DFT results

[RPBE//rev-vdW-DF2] reaction Ru(CH2CHCH2)2(cod)* → Ru(CH2CHCH2)(cod)* + CH2CHCH2* on Ru(0001) precovered with 10.1 H per nm², 1.59 nm² cell, cod: 1,5-cyclooctadiene (remark: the search may have missed a lower arrangement of the layer; any barrier to entering the layer is left out): transition-state level on the energy profile, with the gas-phase reactant as zero = 1.20 eV
[RPBE//rev-vdW-DF2] bond-breaking step (CH₃)₃CNH₂* → (CH₃)₃CNH* + H* on chlorine-precovered molybdenum (110), 8.0 Cl nm⁻², supercell area of 1.12 nm² (remark: the layer rearranges into a higher form than its reference, and a lower one may exist): transition-state level on the energy profile, with the gas-phase reactant as zero = 2.60 eV, change in transition-state energy from the clean surface, with both energies relative to the gas = 2.05 eV